{"formula": "Y6Bi3SbTe2", "sg": "C2/m", "xc": "r2SCAN+rVV10", "reflectance (450 nm) [%]": 38, "reflectance (550 nm) [%]": 37, "reflectance (633 nm) [%]": 34, "reflectance (650 nm) [%]": 33}
{"formula": "Ba2Pt4Zn3Sn", "sg": "P-4m2", "xc": "DFT (r2SCAN)", "reflectance (450 nm) [%]": 44, "reflectance (550 nm) [%]": 60, "reflectance (633 nm) [%]": 63, "reflectance (650 nm) [%]": 63}
{"formula": "Hf2IrCu", "sg": "Fm-3m", "xc": "DFT (r2SCAN)", "reflectance (450 nm) [%]": 32, "reflectance (550 nm) [%]": 39, "reflectance (633 nm) [%]": 54, "reflectance (650 nm) [%]": 55}
{"formula": "RbAcAu2Sb2", "sg": "P-3m1", "xc": "r2SCAN+rVV10", "reflectance (450 nm) [%]": 39, "reflectance (550 nm) [%]": 34, "reflectance (633 nm) [%]": 45, "reflectance (650 nm) [%]": 46}
{"formula": "Ca6Mg2N", "sg": "Fm-3m, no. 225", "xc": "DFT (r2SCAN)", "reflectance (450 nm) [%]": 48, "reflectance (550 nm) [%]": 53, "reflectance (633 nm) [%]": 59, "reflectance (650 nm) [%]": 61}
{"formula": "Tb2Ti3Si4", "sg": "P41212", "xc": "DFT (r2SCAN)", "reflectance (450 nm) [%]": 44, "reflectance (550 nm) [%]": 47, "reflectance (633 nm) [%]": 47, "reflectance (650 nm) [%]": 47}
{"formula": "Ca3Au4Ga4", "sg": "Immm, no. 71", "xc": "DFT (r2SCAN)", "reflectance (450 nm) [%]": 60, "reflectance (550 nm) [%]": 66, "reflectance (633 nm) [%]": 72, "reflectance (650 nm) [%]": 72}
{"formula": "Pd4AuZn3", "sg": "P4/mmm, no. 123", "xc": "DFT (r2SCAN)", "reflectance (450 nm) [%]": 55, "reflectance (550 nm) [%]": 56, "reflectance (633 nm) [%]": 60, "reflectance (650 nm) [%]": 61}